Calculated properties

We ran PBEsol on fcc Co and found that its net spin moment is 1.63 μB/atom. When it is measured, the saturation moment per atom is 1.7 μB (close-packed cubic).
We ran PBEsol on ordered Al0.5In0.5N (110) (P4/mmm) (4.4 Å thick film) and found that its ionization potential is 3.87 eV.